First-principles data

| compound | symmetry | case | theory | remark | A_iso(⁶⁹Ga) [MHz] | b(⁶⁹Ga) (axial hf term, A∥ = a + 2b) [MHz] |
|---|---|---|---|---|---|---|
| wurtzite GaN | P63mc | F on N's site next to Fe on Ga's site, charge +2, spin 5/2, about Cs symmetry, nucleus: Ga with 4 N at 1.93 to 1.96 Å, 3.2 Å from the atom with the most spin, mean of 2 alike, the lower in isotropic coupling's size of 2 such | PBEsol on HSE06 geometries | the isotropic part lacks core polarization | 10.8 | 1.65 |
| zinc-blende GaP | F-43m | Cd on Ga's site next to a vacancy of P, charge +1, spin 1/2, about Cs symmetry, nucleus: Ga with 4 P at 2.36 to 2.39 Å, 3.7 Å from the atom with the most spin, mean of 2 alike | r²SCAN on HSE06 geometries | this charge is never the stable one; the isotropic part lacks core polarization; in a test radical the isotropic part was over 25% off the all-electron value | 23.1 | 1.90 |
| zinc-blende GaAs | F-43m | vanadium (V, which isn't a vacancy) on Ga's site, charge 0, spin 1, about Td symmetry, nucleus: Ga with 4 As at 2.45 to 2.46 Å, 4.02 Å from the atom with the most spin, mean of 12 alike | PBEsol on HSE06 geometries | the isotropic part lacks core polarization | 41.3 | 0.88 |
| beta-Ga2O3 | C2/m | Li on Ga's site next to S on O's site, charge +1, spin 1/2, on the Ga site with 4 O at a mean 1.84 Å and the O site with 3 Ga at a mean 1.91 Å, about C1 symmetry, nucleus: Ga with 4 O at 1.81 to 1.94 Å, 2.94 Å from the atom with the most spin | DD-PBE0 on HSE06 geometries | this charge is never the stable one; the isotropic part lacks core polarization | 19.2 | 2.87 |